Calculated properties

Cu[B(OH)4]Cl [P4/n] by r2SCAN meta-GGA => maximum phonon frequency 3584 cm⁻¹, highest zone-center longitudinal optical phonon frequency 3584 cm⁻¹, phonon band centre 913 cm⁻¹, Debye temperature from the first moment of the phonon density of states 1751 K, maximum phonon gap width Δω$_{max}$ 2190 cm⁻¹, zero-point vibrational energy (ZPVE) 169.7 meV per atom